Calculated properties

Calculations on tetragonal LuCdSn (I4/mmm) with r²SCAN yield a plasma energy ħω_p of 4.01 eV, an RMS Fermi velocity of 7.87 ×10⁵ m/s, a ρ0λ product of 24.7 ×10⁻¹⁶ Ω m², a smallest intraband plasma frequency of 2.78 eV, a max. plasma freq. of 4.50 eV and a ρλ along the most favorable axis of 19.7 ×10⁻¹⁶ Ω m².
With r²SCAN, we obtain for orthorhombic LaMgCu (Pmma) a plasma energy ħω_p of 2.97 eV, an RMS Fermi velocity of 3.00 ×10⁵ m/s, a ρ0λ product of 17.9 ×10⁻¹⁶ Ω m², a smallest intraband plasma frequency of 2.69 eV, a max. plasma freq. of 3.46 eV and a ρλ along the most favorable axis of 13.4 ×10⁻¹⁶ Ω m².